According to PBEsol, Al2 Ga1 In3 N6 (P3m1) (uniaxial [1-100] strain of +1.5%) has a mean transverse strain of -0.404 %.
At the LDA level, lithium metagallate (LiGaO2) (P4/mmm) (uniaxial [001] strain of -0.8%) shows a mean transverse strain of 0.193 %.